Within DFT-r2SCAN, a neutral platinum monovacancy in Pt4Ag5 (space group I4/mmm, no. 139) (27-atom cell) is found to have an average outward displacement of the defect's nearest neighbors of -0.036 angstrom and a largest displacement of a host atom of 0.183 angstrom.
A rhodium atom occupying a tin lattice site in α-SnS (space group Pnma, no. 62) (1 in 16) was studied in BLYP, where its net spin magnetic moment per cell equals 1 μB and its max. atomic spin moment m_s equals 0.471 μB.
Within optPBE-vdW, TiTa2Te4(110) surface (space group C2/m, no. 12) (10.4 Å film) (remark: doubtful: it includes the strain energy of another functional's geometry) is found to have an E_surf of 0.70 J m⁻².
Within DFT (LDA), 2H-NbSe2 is found to have a N(E) within ~0.4 eV of E_F of 0.743 states/eV per atom.